* FeCoO2 in P2/m, No. 10: DFT-PBEsol largest single-site spin moment (m_max) 3.433 μ_B
* Ag2NiV3O8 in R-3m, No. 166: PBE+U largest single-site spin moment (m_max) 1.770 μ_B